DFT results

Crystal	Symmetry	Method	Result
C10H6Se2	P-1	r²SCAN+D3(BJ)-ATM	formation energy from the elements 0.06 eV/atom
CuPbF₆	P-3, trigonal	r2SCAN	average volume per atom 14.0 Å3/atom